First-principles data

GGA-PBEsol run on hexagonal Fe3Pb (P63/mmc, No. 194) finished: mean density of states in a window of roughly ±0.2 eV centred on EF = 0.586 states/eV per atom, spin polarization ratio near the Fermi energy = 17.67 %, max. atomic spin moment ms = 2.400 μB
HSE run on tetragonal AgCuCdSiS4 (I-4, No. 82) finished: effective mass of electrons = 0.22 m_e
r²SCAN run on monoclinic Cd2HgSeTe2 (C2, No. 5) (remark: without LO-TO splitting) finished: maximum zone-center phonon frequency (no LO-TO splitting) = 183 cm⁻¹
HSE run on Li2Mg2SbBi (P4mm) finished: theoretical band gap = 0.95 eV